Computed values

- BaGeP₂Se₈ (C2/m, #12): AM05 formation energy -0.35 eV per atom
- Ca₃CoC₄ (C2/m, #12), +1% (100) biaxial strain: GGA-PBEsol (remark: doubtful: the cell may not be fully relaxed; without LO-TO splitting) highest zone-center phonon frequency 1620 cm⁻¹
- NaBiSn₂O₆ (Imm2, #44): r²SCAN volume 12.8 Å³ per atom
- In₂Al₂PSb₃ (P4̄m2, #115): LDA hole mass (harmonic mean over directions) 0.110 m_e
- CsKNaP (P3̄m1, #164): HSE lowest optical phonon at the zone centre (negative if imaginary) 30.28 cm⁻¹
- In₂SnTe (I4̄2d, #122): optB88-vdW calculated band gap 0.00 eV
- RhAl₅ (I4/mcm, #140): PET-MAD-S 1.6 (machine-learned potential) formation energy -0.48 eV per atom
- Ta2V3 (Fmmm): GGA-PBEsol volume 14.9 Å³ per atom